Crystal  Space group  System  Theory  Remark  Result
lanthanum gold germanide (LaAuGe)  P6<sub>3</sub>mc, No. 186  -  PBE  -  N(E) within ~0.4 eV of E<sub>F</sub> 0.281 states/eV per atom
CuAl7  Pmmm  neutral Cu vacancy, 32-atom cell  PBEsol  doubtful  N(E) within ~0.4 eV of E<sub>F</sub> 0.385 states/eV per atom
VSn2  Fddd  -  PBE  -  N(E) within ~0.4 eV of E<sub>F</sub> 0.726 states/eV per atom
titanium vanadium niobium oxide (TiVNb<sub>2</sub>O<sub>8</sub>)  C222, No. 21  -  PBE  -  N(E) within ~0.4 eV of E<sub>F</sub> 0.451 states/eV per atom; spin polarisation in the vicinity of the Fermi level 63.23 %; largest atomic spin magnetic moment 1.582 μ_B; ΔH<sub>mix</sub> relative to VNbO<sub>4</sub> (I-4m2) and TiNbO<sub>4</sub> (I-4m2) -17.06 meV per atom
Bi<sub>2</sub>Ga<sub>2</sub>InSb  P3m1, No. 156  Ga-site Pb (next to 4 Bi), 1/8 substitution  SCAN  -  N(E) within ~0.4 eV of E<sub>F</sub> 0.157 states/eV per atom
Si3C2  R3m  B substituting for C (site 4 of 4), 6.25% B  PBEsol  -  N(E) within ~0.4 eV of E<sub>F</sub> 0.177 states/eV per atom
sodium zinc tantalum oxide (Na<sub>2</sub>ZnTaO<sub>4</sub>)  P-6m2, No. 187  -  PBEsol  -  N(E) within ~0.4 eV of E<sub>F</sub> 0.122 states/eV per atom
intermetallic RuCuAl<sub>4</sub>  R-3m, No. 166  neutral Cu antisite on the Ru site, simulation box of 24 atoms  PBEsol  -  N(E) within ~0.4 eV of E<sub>F</sub> 0.401 states/eV per atom
Co3NiSi4  R3  neutral Si vacancy (next to 6 Co, 1 Ni and 6 Si), 32-atom cell  PBEsol  -  N(E) within ~0.4 eV of E<sub>F</sub> 0.353 states/eV per atom
B2 ruthenium monosilicide  -  Ru-site Pd, 12.5% Pd substitution  PBE  -  N(E) within ~0.4 eV of E<sub>F</sub> 0.365 states/eV per atom
HfRu  Cmmm  under -2% of biaxial strain in the (110) plane  r2SCAN  -  N(E) within ~0.4 eV of E<sub>F</sub> 0.202 states/eV per atom
nickel (Ni)  Fm-3m, No. 225  Zn on a lattice site, 1/27 substitution  PBEsol  -  N(E) within ~0.4 eV of E<sub>F</sub> 1.529 states/eV per atom; spin polarisation in the vicinity of the Fermi level -64.64 %; net spin magnetisation per cell 15.72 μ_B; largest atomic spin magnetic moment 0.678 μ_B